{"compound": "AlN:Y (4.17 cat%), layered hexagonal structure with the layers fixed flat", "system": "unstressed, disorder represented by a single Al₄₆Y₂N₄₈ quasirandom cell", "method": "r²SCAN", "remark": "not checked against measurements", "lattice constant a [angstrom]": 3.323, "c [angstrom]": 4.196}
{"compound": "polar orthorhombic (Pca21) Hf₀.₅Zr₀.₅O₂ with Ca on 3.12% of the cation sites and compensating vacancies on 1.56% of the O sites", "system": "biaxially strained (-3%) (001) film, single Zr₁₆Hf₁₅CaO₆₃ SQS, coherent polarization reversal through the tetragonal structure", "method": "HSE06 on r2SCAN+rVV10 geometries", "remark": "not checked against measurements", "switching barrier Eb [meV per formula unit]": 48.4}
{"compound": "InGaZnO₄:Hf (R3m, 25% substitution on the In site, [Hf] = 3.1×10²¹ cm⁻³)", "system": "Ga and Zn ordered into separate layers, periodic impurities in the neutral charge state, lattice vectors from r2SCAN before doping, SOC off", "method": "HSE06 on r2SCAN geometries", "remark": "not checked against measurements", "centre of the Hf d level in the conduction band measured from the top of the valence band [eV]": 5.88, "lowest energy of the hafnium d level in the conduction band, referenced to the top of the valence band [eV]": 5.54, "E_top − E_VBM for the Hf d level in the conduction band [eV]": 6.00, "degree of filling of the Hf d-derived band lying in the conduction band [%]": 0.0, "degree of localisation on Hf of the Hf d level in the conduction band [%]": 39}
{"compound": "an isolated pair of neutral Be and K atoms", "system": "lowest electronic state found, relative to the separate atoms", "method": "scalar-relativistic ωB97M-V", "remark": "not checked against measurements", "pair potential V(r) at r = 2.2 Å [eV]": 1.412, "pair potential V(r) at r = 2.4 Å [eV]": 0.894, "pair potential V(r) at r = 2.6 Å [eV]": 0.443, "pair potential V(r) at r = 2.8 Å [eV]": 0.161, "pair potential V(r) at r = 3 Å [eV]": 0.008}
{"compound": "HNEt2 adsorbed on bare C54-TiSi2(001)", "system": "adsorbed as the whole molecule, 0.64 per square nanometre", "method": "r2SCAN+rVV10", "remark": "not checked against measurements; the thin slab distorts; the surface is metastable, as it has a lower form", "energy of adsorption, negative when adsorption is favorable [eV]": -1.43}
{"compound": "a (001) superlattice of rutile TiO2 and SiO2", "system": "3 and 1 cation planes in turn, stress-free, space group Amm2, the ideal rutile cell's axes a ≤ b", "method": "LDA", "remark": "not checked against measurements; undoped rutile TiO2 comes out much too soft", "average Ti polar off-centering along a [angstrom]": 0.086, "mean Ti polar displacement along the b axis [angstrom]": 0.086, "average polar displacement of Ti along c [angstrom]": 0.000}
{"compound": "amorphous Si₃N₄ surface with 4.3 NH₂ nm⁻² and 4.3 NH nm⁻²", "system": "bis(ethylcyclopentadienyl)ruthenium adsorbed on a full inhibitor layer of acetic acid (bound by AcOH + NH2* → C2H3O2* + NH3; 4.3 per nm²), less one molecule per cell,, 1.16 nm² of surface per supercell", "method": "HSE06-D3(BJ)//r2SCAN+rVV10", "remark": "not checked against measurements; one patch of a glass that a learned potential made; the slab has a lower form", "adsorption energy for molecular (undissociated) adsorption, negative if favorable [eV]": -0.97}
{"compound": "a-SiO₂ (4.1 OH/nm²)", "system": "band of the bend of OH bonded to Si (the highest in wavenumber of 4 such; one mode per cell) at the reacting site before the step O-H* + SiMe2(NMe2)2 → O-SiMe(NMe2)2* + CH4, computational cell 1.5 nm² in area", "method": "PBEsol", "remark": "not checked against measurements; one small patch, and a learned potential made the glass", "IR intensity per cell with the field normal to the surface [km/mol]": 21}
{"compound": "gaseous SnH2(py)⁺", "system": "doublet, cation of: dihydrido(pyridine)tin", "method": "ωB97X-D3(BJ)", "net Hirshfeld charge on the Sn atom [e]": 0.56, "Hirshfeld charge of each terminal hydrogen attached directly to the central tin [e]": -0.04, "Hirshfeld charge on the pyridine ligand [e]": 0.51, "Hirshfeld Nα − Nβ for the Sn atom": 0.76, "Hirshfeld atomic spin population of each lone hydrogen atom on the central tin": 0.09, "Hirshfeld spin population on the pyridine ligand": 0.06}
{"compound": "amorphous InGaZnO₄ cooled from the melt at 3 K/ps", "system": "O atom (bonded to 3 In; 1.77 Å from the defect) at interstitial H (charge -1; as a hydroxyl; nearest metals Ga at 2.4 Å, In at 2.5 Å, In at 2.8 Å, In at 3.2 Å and Zn at 3.3 Å)", "method": "r²SCAN", "remark": "such values missed their lab check; a learned potential made the glass; it may ionize in a larger cell; metals trap two of the electrons, and in HSE06 such forms are almost never as stable as charge +1; includes a lasting rearrangement of the glass; the sign means little, as η is near 1", "oxygen-17 quadrupolar coupling C_Q [MHz]": 4.30, "EFG tensor asymmetry": 0.96}
{"compound": "the reaction RuH2(PF3)4(g) + 1/2 O2(g) → Ru(s) + 4 PF3(g) + H2O(g)", "method": "rev-vdW-DF2", "remark": "this method missed its lab check, putting depositions too far uphill", "reaction energy from total electronic energies [eV]": -0.30, "Gibbs reaction energy at 200 °C, all gases at 1 bar each [eV]": -3.03, "Gibbs reaction energy at 300 °C, all gases at 1 bar each [eV]": -3.58, "Gibbs reaction energy at 400 °C, all gases at 1 bar each [eV]": -4.11}
{"compound": "acac adlayer on mixed Al/Sc-terminated Al₃Sc(111)", "system": "1.16 nm² cell, acac: acetylacetonate", "method": "rev-vdW-DF2", "remark": "the surface itself rearranges", "work function at an adsorbate density of 3.4 nm⁻² [eV]": 2.78, "Bader net charge per adsorbed species (mean) at 3.4/nm² [e]": -1.68}
{"compound": "polar dissociation of an isolated CHF₂OCH₃ molecule to CH₃OCF₂⁺ and H⁻ by electron impact", "system": "parent molecule: difluoromethyl methyl ether", "method": "r2SCAN-D4//ωB97X-D3(BJ)", "remark": "not checked against measurements", "thermodynamic threshold (T = 0 K) [eV]": 10.77}
{"compound": "CH₂C(CH₂)N(ads) → CH₂CN(ads) + CH₂(ads) on Cu(111)", "method": "r2SCAN+rVV10//rev-vdW-DF2", "remark": "the same calculation in rev-vdW-DF2 missed its lab check", "activation energy from the adsorbed reactant [eV]": 1.25}
{"compound": "O-site-doped ZnO (P63mc, [Se]/([Se]+[O]) = 2.78%, N_Se = 1.2×10²¹ cm⁻³)", "system": "non-SOC calculation, ordered array of neutral impurities, host at its undoped r2SCAN lattice constants", "method": "TASK on r2SCAN geometries", "remark": "not checked against measurements", "electron–dopant scattering potential (rms matrix element × cell volume) for states 0.60 Å⁻¹ apart and 1.05 eV from the band edge [eV Å³]": 51}
{"compound": "gas-phase reaction SiF3(OEt) → SiF3(OH) + C2H4", "method": "transition-state theory on PBE0-D3(BJ)", "remark": "not checked against measurements", "log10 k∞ (s⁻¹) at 200 °C": -13.2, "log10 k∞ (s⁻¹) at 300 °C": -8.5, "log10 k∞ (s⁻¹) at 400 °C": -5.2}